Simulation summary

Q: What does RPBE//rev-vdW-DF2 give for the reaction Ti(CH3)Cl3(g) + 21/2 SiH2Cl2(g) → TiSi2(s) + SiCl3CH3(g) + 6 SiHCl3(g) + 3/2 SiCl2(g) + 15/2 H2(g) (remark: this method missed its lab check, putting depositions too far uphill)?
A: The E$_{elec}$(products) − E$_{elec}$(reactants) is 1.28 eV, the reaction free energy ΔG(T = 200 °C, p$_i$ = 1 bar for each gas) is -0.88 eV, the reaction free energy ΔG(T = 300 °C, p$_i$ = 1 bar for each gas) is -1.27 eV and the reaction free energy ΔG(T = 400 °C, p$_i$ = 1 bar for each gas) is -1.67 eV.

Task: estimate the rev-vdW-DF2 result for the reaction Rh(EtCp)(cod)(g) + 15 (CH3)2NNH2(g) → Rh(s) + 15 CH3NCH2(g) + 15 HCN(g) + 51/2 H2(g) (cod: 1,5-cyclooctadiene) (remark: this method missed its lab check, putting depositions too far uphill).
Answer: E$_{elec}$(products) − E$_{elec}$(reactants) 28.88 eV, reaction free energy ΔG(T = 200 °C, p$_i$ = 1 bar for each gas) -6.22 eV, reaction free energy ΔG(T = 300 °C, p$_i$ = 1 bar for each gas) -11.99 eV and reaction free energy ΔG(T = 400 °C, p$_i$ = 1 bar for each gas) -17.84 eV

Q: What does optB88-vdW//rev-vdW-DF2 give for the reaction Co(CO)4(g) → Co(s) + 2 C(s) + 2 CO2(g) (remark: this method missed its lab check, putting depositions too far uphill)?
A: The E$_{elec}$(products) − E$_{elec}$(reactants) is -2.55 eV, the reaction free energy ΔG(T = 200 °C, p$_i$ = 1 bar for each gas) is -2.62 eV, the reaction free energy ΔG(T = 300 °C, p$_i$ = 1 bar for each gas) is -2.65 eV and the reaction free energy ΔG(T = 400 °C, p$_i$ = 1 bar for each gas) is -2.67 eV.

Task: estimate the RPBE//rev-vdW-DF2 result for the reaction Ru(acac)2(CO)2(g) + 8 AlH3(N(CH3)3)(g) → RuAl6(s) + 2 AlH2(acac)(g) + 8 N(CH3)3(g) + 2 CO(g) + 10 H2(g) (acac: acetylacetonate) (remark: this method missed its lab check, putting depositions too far uphill).
Answer: E$_{elec}$(products) − E$_{elec}$(reactants) -4.53 eV, reaction free energy ΔG(T = 200 °C, p$_i$ = 1 bar for each gas) -13.02 eV, reaction free energy ΔG(T = 300 °C, p$_i$ = 1 bar for each gas) -14.64 eV and reaction free energy ΔG(T = 400 °C, p$_i$ = 1 bar for each gas) -16.28 eV

Task: estimate the rev-vdW-DF2 result for the reaction 3 Rh(acac)(CO)2(g) + 4 SiH4(g) → Rh3Si4(s) + 3 CH3CCH(g) + 3 CH2CO(g) + 6 CO(g) + 13/2 H2(g) + 3 H2O(g) (acac: acetylacetonate) (remark: this method missed its lab check, putting depositions too far uphill).
Answer: E$_{elec}$(products) − E$_{elec}$(reactants) 7.76 eV, reaction free energy ΔG(T = 200 °C, p$_i$ = 1 bar for each gas) -3.09 eV, reaction free energy ΔG(T = 300 °C, p$_i$ = 1 bar for each gas) -5.14 eV and reaction free energy ΔG(T = 400 °C, p$_i$ = 1 bar for each gas) -7.19 eV

Task: estimate the rev-vdW-DF2 result for the reaction Ru(cymene)(chd)(g) + 43/2 O2(g) → Ru(s) + 16 CO2(g) + 11 H2O(g) (chd: 1,3-cyclohexadiene, cymene: p-cymene) (remark: this method missed its lab check, putting depositions too far uphill).
Answer: E$_{elec}$(products) − E$_{elec}$(reactants) -88.43 eV, reaction free energy ΔG(T = 200 °C, p$_i$ = 1 bar for each gas) -90.76 eV, reaction free energy ΔG(T = 300 °C, p$_i$ = 1 bar for each gas) -91.35 eV and reaction free energy ΔG(T = 400 °C, p$_i$ = 1 bar for each gas) -91.94 eV

Task: estimate the RPBE//rev-vdW-DF2 result for the reaction 2 RuCl4(g) + 17/3 SiH3N(CH3)2(g) → Ru2Si3(s) + 8/3 SiHCl3(g) + 17/3 CH3NCH2(g) + 10 H2(g) (remark: this method missed its lab check, putting depositions too far uphill).
Answer: E$_{elec}$(products) − E$_{elec}$(reactants) -5.41 eV, reaction free energy ΔG(T = 200 °C, p$_i$ = 1 bar for each gas) -12.58 eV, reaction free energy ΔG(T = 300 °C, p$_i$ = 1 bar for each gas) -13.81 eV and reaction free energy ΔG(T = 400 °C, p$_i$ = 1 bar for each gas) -15.07 eV

Task: estimate the r²SCAN+rVV10//rev-vdW-DF2 result for the reaction Ti(N(CH3)2)3Cp(g) + Al(C2H5)3(g) → TiAl(s) + 7 C2H4(g) + 3 HCN(g) + 7/2 H2(g) (remark: this method missed its lab check, putting depositions too far uphill).
Answer: E$_{elec}$(products) − E$_{elec}$(reactants) 12.61 eV, reaction free energy ΔG(T = 200 °C, p$_i$ = 1 bar for each gas) 3.33 eV, reaction free energy ΔG(T = 300 °C, p$_i$ = 1 bar for each gas) 1.67 eV and reaction free energy ΔG(T = 400 °C, p$_i$ = 1 bar for each gas) 0.03 eV

Q: What does optB88-vdW//rev-vdW-DF2 give for the reaction 2 Co(CH2CHCH2)(CO)3(g) + SiHCl3(g) → Co2Si(s) + C2H4(g) + 2 C2H2(g) + 6 CO(g) + 3 HCl(g) (remark: this method missed its lab check, putting depositions too far uphill)?
A: The E$_{elec}$(products) − E$_{elec}$(reactants) is 10.69 eV, the reaction free energy ΔG(T = 200 °C, p$_i$ = 1 bar for each gas) is 3.80 eV, the reaction free energy ΔG(T = 300 °C, p$_i$ = 1 bar for each gas) is 2.52 eV and the reaction free energy ΔG(T = 400 °C, p$_i$ = 1 bar for each gas) is 1.26 eV.

Q: What does RPBE//rev-vdW-DF2 give for the reaction Mo(N(CH3)2)4(g) + 8 N2O(g) → Mo(s) + 8 CO(g) + 12 H2(g) + 10 N2(g) (remark: this method missed its lab check, putting depositions too far uphill)?
A: The E$_{elec}$(products) − E$_{elec}$(reactants) is -8.01 eV, the reaction free energy ΔG(T = 200 °C, p$_i$ = 1 bar for each gas) is -25.21 eV, the reaction free energy ΔG(T = 300 °C, p$_i$ = 1 bar for each gas) is -28.12 eV and the reaction free energy ΔG(T = 400 °C, p$_i$ = 1 bar for each gas) is -31.06 eV.

Task: estimate the RPBE//rev-vdW-DF2 result for the reaction Cu(dmap)2(g) → Cu(s) + 2 CH3N(CH3)CH2C(CH3)O(g) + H2(g) (dmap: 1-dimethylamino-2-propoxide) (remark: this method missed its lab check, putting depositions too far uphill).
Answer: E$_{elec}$(products) − E$_{elec}$(reactants) -0.35 eV, reaction free energy ΔG(T = 200 °C, p$_i$ = 1 bar for each gas) -2.44 eV, reaction free energy ΔG(T = 300 °C, p$_i$ = 1 bar for each gas) -2.81 eV and reaction free energy ΔG(T = 400 °C, p$_i$ = 1 bar for each gas) -3.18 eV

Task: estimate the optB88-vdW//rev-vdW-DF2 result for the net reaction IrH(PF$_3$)$_4$ + 9/2 N$_2$O → Ir + 4 POF$_3$ + 9/2 N$_2$ + 1/2 H$_2$O (solid Ir, all other species gaseous) (remark: this method missed its lab check, putting depositions too far uphill).
Answer: E$_{elec}$(products) − E$_{elec}$(reactants) -11.89 eV, reaction free energy ΔG(T = 200 °C, p$_i$ = 1 bar for each gas) -14.43 eV, reaction free energy ΔG(T = 300 °C, p$_i$ = 1 bar for each gas) -14.92 eV and reaction free energy ΔG(T = 400 °C, p$_i$ = 1 bar for each gas) -15.40 eV